DFT results

According to DFT-HSE06, a vacancy of Al in α-Al2O3 (R-3c) (charge -2, spin 1/2, about C1 symmetry, nucleus: Al with 6 O at 1.83 to 1.95 Å, 1.87 Å from the atom with the most spin) (remark: the isotropic part lacks core polarization) has a smallest-magnitude principal value of the ²⁷Al hyperfine tensor of -21.9 MHz, an aluminum-27 A-tensor principal value ranked second by magnitude of -25.2 MHz and a largest-magnitude principal value of the ²⁷Al hyperfine tensor of -26.0 MHz.